Calculated properties

## MnFe4Co2 in Fmm2, +1.6% biaxial strain in the (001) plane, other dimensions held
DFT (PBE) results
mean distance to the nearest neighbour: 2.460 Å
shortest distance from Fe to its first shell of neighbours: 2.450 Å
longest distance from Fe to its first shell of neighbours: 2.496 Å

## VTe2, two-dimensional (2D) nanosheet, on the lattice of MoTe2
DFT (PBEsol) results
mean distance to the nearest neighbour: 2.672 Å
height between the outermost atoms: 3.520 Å
mean distance from the V site to its 6 nearest neighbours: 2.672 Å

## Ti3Se4Te2 in P-3m1, on the lattice of Sn3Se4Te2
rev-vdW-DF2 results
mean distance to the nearest neighbour: 2.704 Å
mean distance from the Ti site to its 6 nearest neighbours: 2.705 Å

## W2S3Se in P-3m1, +2.4% biaxial strain in the (0001) plane, other dimensions held
PBE+D3(BJ) results
mean distance to the nearest neighbour: 2.447 Å
shortest distance from Se to its first shell of neighbours: 2.538 Å
longest distance from Se to its first shell of neighbours: 2.538 Å

## cinnabar CdTe, on the lattice of HgTe
DFT (PBEsol) results
mean distance to the nearest neighbour: 2.800 Å
mean distance from the Cd site to its 2 nearest neighbours: 2.800 Å

## BaCuRuAs2 in I-4m2, +1.5% biaxial strain in the (001) plane, other dimensions held
DFT (r2SCAN) results
mean distance to the nearest neighbour: 2.655 Å
shortest distance from Ru to its first shell of neighbours: 2.444 Å
longest distance from Ru to its first shell of neighbours: 2.444 Å

## NiCoO2 in R-3m, on the lattice of PtCoO2
DFT (PBEsol) results
mean distance to the nearest neighbour: 1.919 Å
mean distance from the Ni site to its 2 nearest neighbours: 1.917 Å

## SiSe2 in Ibam, +1.5% biaxial strain in the (100) plane, other dimensions held
PBE+D3(BJ) results
mean distance to the nearest neighbour: 2.302 Å
shortest distance from Si to its first shell of neighbours: 2.302 Å
longest distance from Si to its first shell of neighbours: 2.302 Å

## GeNiSi in F-43m, +2% biaxial strain in the (001) plane, other dimensions held
DFT (PBEsol) results
mean distance to the nearest neighbour: 2.430 Å
shortest distance from Ge to its first shell of neighbours: 2.430 Å
longest distance from Ge to its first shell of neighbours: 2.430 Å

## Sb2GaAs3 in Imm2, on the lattice of In2GaAs3
DFT (PBEsol) results
mean distance to the nearest neighbour: 2.531 Å
mean distance from the Sb site to its 4 nearest neighbours: 2.749 Å

## IrPt3 in P4/mmm, +1.2% shear strain between [100] and [001]
DFT (PBE) results
mean distance to the nearest neighbour: 2.750 Å
shortest distance from Pt to its first shell of neighbours: 2.735 Å
longest distance from Pt to its first shell of neighbours: 2.850 Å

## anti-K2NiF4-type Ba4As2O, +2.4% biaxial strain in the (100) plane, other dimensions held
DFT (PBEsol) results
mean distance to the nearest neighbour: 2.941 Å
shortest distance from O to its first shell of neighbours: 2.576 Å
longest distance from O to its first shell of neighbours: 2.638 Å

## GaAs in F-43m, on the lattice of GaP
DFT (PBE) results
mean distance to the nearest neighbour: 2.383 Å
mean distance from the As site to its 4 nearest neighbours: 2.383 Å

## NbW3S8 in Imm2, -3% biaxial strain in the (010) plane, other dimensions held
r2SCAN+D3(BJ) results
mean distance to the nearest neighbour: 2.393 Å
shortest distance from S to its first shell of neighbours: 2.387 Å
longest distance from S to its first shell of neighbours: 2.428 Å

## W3Mo2Si10 in Fmmm, +4.5% uniaxial strain along [100], other dimensions held
DFT (PBEsol) results
mean distance to the nearest neighbour: 2.585 Å
shortest distance from Mo to its first shell of neighbours: 2.595 Å
longest distance from Mo to its first shell of neighbours: 2.692 Å

## Re2Se3Te in P3m1, on the lattice of W2Se3Te
PBE+D3(BJ) results
mean distance to the nearest neighbour: 2.552 Å
mean distance from the Re site to its 6 nearest neighbours: 2.576 Å

## Bi3SbTe6, two-dimensional (2D) nanosheet, +1.5% biaxial strain in its plane
DFT (PBEsol) results
mean distance to the nearest neighbour: 3.050 Å
height between the outermost atoms: 7.363 Å
shortest distance from Bi to its first shell of neighbours: 3.035 Å
longest distance from Bi to its first shell of neighbours: 3.248 Å

## Zn2PBr in P3m1, on the lattice of Mn2PBr
rev-vdW-DF2 results
mean distance to the nearest neighbour: 2.326 Å
mean distance from the Zn site to its first shell of neighbours: 2.239 Å

## Ga2Al2GeO8 in C2/m, +2% uniaxial strain along [001], other dimensions held
DFT (PBEsol) results
mean distance to the nearest neighbour: 1.856 Å
shortest distance from Ga to its first shell of neighbours: 1.825 Å
longest distance from Ga to its first shell of neighbours: 1.887 Å

## PbZrO3 in P4mm
DFT (r2SCAN) results
mean distance to the nearest neighbour: 2.140 Å
lattice constant a: 4.138 Å
mean distance from the Zr site to its 5 nearest neighbours: 2.071 Å

## Ga4AsSb3 in Amm2, on the lattice of In4AsSb3
DFT (r2SCAN) results
mean distance to the nearest neighbour: 2.736 Å
mean distance from the Ga site to its 4 nearest neighbours: 2.793 Å

## NbW6 in Fmmm, -3% uniaxial strain along [100], other dimensions held
DFT (PBEsol) results
mean distance to the nearest neighbour: 2.701 Å
shortest distance from W to its first shell of neighbours: 2.695 Å
longest distance from W to its first shell of neighbours: 3.212 Å

## Cu in Fm-3m
DFT (PBE) results
mean distance to the nearest neighbour: 2.561 Å
lattice constant a: 3.622 Å
mean distance from the Cu site to its 12 nearest neighbours: 2.561 Å
measured: a = 3.61 Å (fcc, 298 K)

## rutile GeO2 in P42/mnm, +1% biaxial strain in the (001) plane, other dimensions held
DFT (PBEsol) results
mean distance to the nearest neighbour: 1.890 Å
shortest distance from O to its first shell of neighbours: 1.890 Å
longest distance from O to its first shell of neighbours: 1.942 Å

## CrAlBr6, two-dimensional (2D) nanosheet, on the lattice of CrFeBr6
DFT (PBEsol) results
mean distance to the nearest neighbour: 2.491 Å
height between the outermost atoms: 2.853 Å
mean distance from the Al site to its 6 nearest neighbours: 2.500 Å

## W2Ta3 in Fmmm, on the lattice of W2Mo3
DFT (r2SCAN) results
mean distance to the nearest neighbour: 2.697 Å
mean distance from the Ta site to its 8 nearest neighbours: 2.752 Å

## Zr3TiN2 in Pm, +2.4% biaxial strain in the (010) plane, other dimensions held
DFT (PBEsol) results
mean distance to the nearest neighbour: 2.203 Å
shortest distance from Ti to its first shell of neighbours: 2.103 Å
longest distance from Ti to its first shell of neighbours: 2.169 Å

## HfZrBr8 in P2, on the lattice of HfZrCl8
PBE+D3(BJ) results
mean distance to the nearest neighbour: 2.524 Å
mean distance from the Br site to its first shell of neighbours: 2.618 Å

## PdTa2Te5, two-dimensional (2D) nanosheet
DFT (PBEsol) results
mean distance to the nearest neighbour: 2.712 Å
height between the outermost atoms: 5.161 Å
lattice constant a: 3.546 Å
lattice constant b: 16.86 Å
mean distance from the Te site to its first shell of neighbours: 2.763 Å

## Pd2NCl in P-4m2, on the lattice of Pt2NCl
DFT (PBEsol) results
mean distance to the nearest neighbour: 2.120 Å
mean distance from the Pd site to its 2 nearest neighbours: 2.000 Å

## SiCO4 in P21, +2.4% biaxial strain in the (001) plane, other dimensions held
DFT (PBEsol) results
mean distance to the nearest neighbour: 1.456 Å
shortest distance from O to its first shell of neighbours: 1.372 Å
longest distance from O to its first shell of neighbours: 1.630 Å

## Ge3Sb2Se3Te3 in C2/m, +2.4% biaxial strain in the (001) plane, other dimensions held
DFT (PBEsol) results
mean distance to the nearest neighbour: 2.801 Å
shortest distance from Te to its first shell of neighbours: 2.877 Å
longest distance from Te to its first shell of neighbours: 3.080 Å